Calculated properties

## the reaction Ru(EtCp)(dmpd)* → Ru(cyclo[C(CH2CH3)CCHCHCH])(dmpd)* + H* on Ru(10-15), dmpd: 2,4-dimethylpentadienyl
optB88-vdW//rev-vdW-DF2 results
remark: this method puts whole depositions too far uphill
energy change of the surface reaction, each species adsorbed on its own: -1.35 eV

## Mo(CH2CHCHCH2)2* → Mo(CH2CHCHCH2)* + CH2CHCHCH2* on Mo(110)
r²SCAN+rVV10//rev-vdW-DF2 results
remark: this method puts whole depositions too far uphill
energy change of the surface reaction, each species adsorbed on its own: -0.18 eV

## decomposition of surface-bound CH2CHCHC to surface-bound CHCHCHC and hydrogen adatom on Ir(211)
optB88-vdW//rev-vdW-DF2 results
remark: not checked against measurements
energy change of the surface reaction, each species adsorbed on its own: -0.27 eV

## amorphous Si2N2O, reaction Si-N + H2O → Si-OH + H-N of one molecule with one Si-N bond, mean over 3 typical bonds
PBE0-D3(BJ) on r²SCAN+rVV10 geometries results
remark: the same calculation in r2SCAN+rVV10 missed its lab check on reaction energies; a learned potential made the glass; at some sites the attacked bond doesn't fully break
energy of the product minus that of the free molecule plus the empty glass: 0.83 eV